[r2SCAN ΔSCF] β-silicon nitride, defect pair of a Mg-for-Si substitution and Si on the N site, charge -1, on the N site with 3 Si at 1.73 Å, atom: N with 2 Si at 1.63 to 1.64 Å and 1 Mg at 1.94 Å, 1.9 Å from the defect (remark: such values missed their lab check): N 1s XPS chemical shift vs. the equivalent site in the defect-free crystal = -2.39 eV, N 1s binding energy minus its site-averaged value in the defect-free lattice = -2.29 eV, N 1s initial-state CLS vs. the equivalent site in defect-free bulk = -2.22 eV, final-state contribution to the N 1s core-level shift relative to the same site in the perfect crystal = -0.17 eV
[r2SCAN ΔSCF] gallium nitride (GaN), Ag-for-Ga substitution, charge -2, atom: N with 3 Ga at 1.86 to 1.87 Å and 1 Ag at 2.26 Å, 2.3 Å from the defect (remark: such values missed their lab check): N 1s XPS chemical shift relative to the defect-free host = -1.74 eV, initial-state component of the nitrogen 1s XPS chemical shift, referenced to the defect-free host = -1.70 eV, core-hole screening component of the nitrogen 1s XPS chemical shift vs. the defect-free crystal = -0.04 eV
[r2SCAN ΔSCF on r2SCAN+rVV10 geometries] bare Mo(110) surface, N atom (bonded to 2 C and Zr) of intact adsorbed Zr(NEtMe)4, coverage 0.65 per nm² (remark: not checked against measurements; the hole is probably overscreened in this small cell; a charge-transfer final state, so the main line may lie higher): core-level N 1s binding-energy shift (relative to N bonded to 2 C and Zr in gaseous Zr(NEtMe)4, after adding the adsorbate-free surface's work function) = 0.02 eV, final-state (screening) part of the N 1s shift (relative to N bonded to 2 C and Zr in gaseous Zr(NEtMe)4, after adding the adsorbate-free surface's work function) = -1.61 eV
[HSE06 ΔSCF on r2SCAN+rVV10 geometries] hydroxylated monoclinic HfO2(-111), with 2.3 terminal OH and 2.3 bridging OH per nm², N atom (bonded to 2 C and Sn; N-C 1.44 to 1.45 Å, N-Sn 2.07 Å) of intact adsorbed Sn(NMe2)4, coverage 0.76 per nm² (remark: not checked against measurements; at best metastable, as a reacted form is lower): N 1s core-level shift relative to N bonded to 2 C and Sn in gas-phase Sn(NMe2)4 = -0.56 eV